DFT results

- gaseous RuI2(CO)3, name: tricarbonyldiiodoruthenium: ωB97M-V//ωB97X-D3(BJ) ΔE$_{relax}$ (cation, neutral geometry → rearranged cation geometry) -0.54 eV, energy change of the anion on relaxation from the neutral geometry -0.33 eV
- gaseous SnCl2(NMe3), name: dichloro(trimethylamine)tin: ωB97M-V//ωB97X-D3(BJ) cation relaxation energy (E$_{relaxed}$ − E$_{neutral}$ geometry) -0.48 eV
- gaseous HfCpH2, name: (cyclopentadienyl)dihydridohafnium: ωB97M-V//ωB97X-D3(BJ) cation relaxation energy (E$_{relaxed}$ − E$_{neutral}$ geometry) -0.36 eV
- gaseous CoH2Cl, name: chlorodihydridocobalt: ωB97M-V//ωB97X-D3(BJ) (remark: a ground state's spin is unsure; a species has a lower, rearranged form; spin-contaminated) ΔE$_{relax}$ (cation, neutral geometry → rearranged cation geometry) -2.67 eV
- gaseous aniline: ωB97M-V//ωB97X-D3(BJ) cation relaxation energy (E$_{relaxed}$ − E$_{neutral}$ geometry) -0.36 eV
- gaseous Mo(allyl)(CO), name: (allyl)(carbonyl)molybdenum: ωB97M-V//ωB97X-D3(BJ) (remark: a ground state's spin is unsure) cation relaxation energy (E$_{relaxed}$ − E$_{neutral}$ geometry) -0.39 eV, energy change of the anion on relaxation from the neutral geometry -0.02 eV
- gaseous HfCl3(OMe), name: trichloro(methoxo)hafnium: ωB97M-V//ωB97X-D3(BJ) cation relaxation energy (E$_{relaxed}$ − E$_{neutral}$ geometry) -0.64 eV
- gaseous SiBr(NMe2)2, name: bromobis(dimethylamido)silicon: ωB97M-V//ωB97X-D3(BJ) cation relaxation energy (E$_{relaxed}$ − E$_{neutral}$ geometry) -1.46 eV, energy change of the anion on relaxation from the neutral geometry -0.96 eV
- gaseous AsCl3, name: arsenic trichloride: ωB97M-V//ωB97X-D3(BJ) cation relaxation energy (E$_{relaxed}$ − E$_{neutral}$ geometry) -0.43 eV
- gaseous SnH2(vinyl), name: dihydrido(vinyl)tin: ωB97M-V//ωB97X-D3(BJ) cation relaxation energy (E$_{relaxed}$ − E$_{neutral}$ geometry) -0.81 eV, energy change of the anion on relaxation from the neutral geometry -0.59 eV
- gaseous Ru(CO)2(NH3), name: amminedicarbonylruthenium: ωB97M-V//ωB97X-D3(BJ) cation relaxation energy (E$_{relaxed}$ − E$_{neutral}$ geometry) -0.25 eV, energy change of the anion on relaxation from the neutral geometry -0.09 eV
- gaseous CoCp(CO)2, name: dicarbonyl(cyclopentadienyl)cobalt: ωB97M-V//ωB97X-D3(BJ) cation relaxation energy (E$_{relaxed}$ − E$_{neutral}$ geometry) -0.51 eV